Simulation summary

CaPdCu4 [F-43m] / DFT-r2SCAN / interband ε2 (3 eV) 10 / interband ε2 (5 eV) 5.4
La6Ru2RhPt [R3] / DFT-r2SCAN / interband ε2 (3 eV) 16 / interband ε2 (5 eV) 7.1
Y3Ir3Al [Cmcm] / DFT-r2SCAN / interband ε2 (3 eV) 13 / interband ε2 (5 eV) 7.7
Sc2OsGa [P4/mmm] / DFT-r2SCAN / interband ε2 (3 eV) 17 / interband ε2 (5 eV) 13
CaMgAgIn [F-43m] / DFT-r2SCAN / interband ε2 (3 eV) 7.9 / interband ε2 (5 eV) 3.6
Ag5Ga2Al2 [C2/m] / DFT-r2SCAN / interband ε2 (3 eV) 9.4 / interband ε2 (5 eV) 3.2
LaCuAuSi2 [I-4m2] / DFT-r2SCAN / interband ε2 (0.5 eV) 3.8 / interband ε2 (0.75 eV) 24 / interband ε2 (1 eV) 27 / interband ε2 (1.25 eV) 25 / interband ε2 (1.5 eV) 18 / interband ε2 (2 eV) 16
Mg4RhPtSn2 [P-6m2] / DFT-r2SCAN / interband ε2 (0.5 eV) 28 / interband ε2 (0.75 eV) 23 / interband ε2 (1 eV) 15 / interband ε2 (1.25 eV) 13 / interband ε2 (1.5 eV) 15 / interband ε2 (2 eV) 18